Computed values

With r²SCAN, we obtain for a substitutional silicon impurity at the aluminum site in monoclinic CuAl (C2/m, #12) (2d Wyckoff site of Al, cell setting with β = 125°) (remark: not checked against measurements) a formation energy relative to that of Si's most stable site (extreme Cu-rich limit, where a native defect costs no energy) of 0.00 eV, a formation energy relative to that of Si's most stable site (extreme Al-rich limit, where a native defect costs no energy) of 0.18 eV and a formation energy relative to that of Si's most stable site (chemical potentials midway between their two extremes) of 0.00 eV. With PBEsol, we obtain for Si on Al's site in Al3Sc (Pm-3m) (remark: not checked against measurements) a formation energy relative to that of Si's most stable site (extreme Al-rich limit, where a native defect costs no energy) of 0.00 eV, a formation energy relative to that of Si's most stable site (extreme Sc-rich limit, where a native defect costs no energy) of 0.00 eV and a formation energy relative to that of Si's most stable site (chemical potentials midway between their two extremes) of 0.00 eV. With PBEsol, we obtain for a substitutional silicon impurity at the titanium site in tetragonal Al₃Ti (I4/mmm, #139) (D0_22 structure) (remark: not checked against measurements) a formation energy relative to that of Si's most stable site (extreme Al-rich limit, where a native defect costs no energy) of 0.86 eV, a formation energy relative to that of Si's most stable site (extreme Ti-rich limit, where a native defect costs no energy) of 3.35 eV and a formation energy relative to that of Si's most stable site (chemical potentials midway between their two extremes) of 2.11 eV. Calculations on Si on Al's site in Al3Zr (I4/mmm) (the 4e Al site, D023 structure) with PBEsol (remark: not checked against measurements) yield a formation energy relative to that of Si's most stable site (extreme Al-rich limit, where a native defect costs no energy) of 0.00 eV, a formation energy relative to that of Si's most stable site (extreme Zr-rich limit, where a native defect costs no energy) of 0.00 eV and a formation energy relative to that of Si's most stable site (chemical potentials midway between their two extremes) of 0.00 eV. Calculations on a substitutional silicon impurity at the aluminum site in tetragonal Al₃Nb (I4/mmm, #139) (Al 4d site, D0_22 structure) with PBEsol (remark: not checked against measurements) yield a formation energy relative to that of Si's most stable site (extreme Al-rich limit, where a native defect costs no energy) of 0.00 eV, a formation energy relative to that of Si's most stable site (extreme Nb-rich limit, where a native defect costs no energy) of 0.00 eV and a formation energy relative to that of Si's most stable site (chemical potentials midway between their two extremes) of 0.00 eV. Calculations on a substitutional silicon impurity at the molybdenum site in cubic Mo₃Al (Pm-3n, #223) with PBEsol (remark: not checked against measurements) yield a formation energy relative to that of Si's most stable site (extreme Mo-rich limit, where a native defect costs no energy) of 3.31 eV, a formation energy relative to that of Si's most stable site (extreme Al-rich limit, where a native defect costs no energy) of 0.59 eV and a formation energy relative to that of Si's most stable site (chemical potentials midway between their two extremes) of 1.95 eV. With r²SCAN, we obtain for Si on Al's site in RuAl (Pm-3m) (remark: not checked against measurements) a formation energy relative to that of Si's most stable site (extreme Ru-rich limit, where a native defect costs no energy) of 0.00 eV, a formation energy relative to that of Si's most stable site (extreme Al-rich limit, where a native defect costs no energy) of 0.00 eV and a formation energy relative to that of Si's most stable site (chemical potentials midway between their two extremes) of 0.00 eV. With PBEsol, we obtain for a substitutional silicon impurity at the nickel site in trigonal Ni₂Al₃ (P-3m1, #164) (remark: not checked against measurements) a formation energy relative to that of Si's most stable site (extreme Ni-rich limit, where a native defect costs no energy) of 1.50 eV, a formation energy relative to that of Si's most stable site (extreme Al-rich limit, where a native defect costs no energy) of 0.00 eV and a formation energy relative to that of Si's most stable site (chemical potentials midway between their two extremes) of 0.73 eV. Calculations on Si on Ni's site in NiAl (Pm-3m) with r²SCAN (remark: not checked against measurements) yield a formation energy relative to that of Si's most stable site (extreme Ni-rich limit, where a native defect costs no energy) of 2.96 eV, a formation energy relative to that of Si's most stable site (extreme Al-rich limit, where a native defect costs no energy) of 0.90 eV and a formation energy relative to that of Si's most stable site (chemical potentials midway between their two extremes) of 1.93 eV.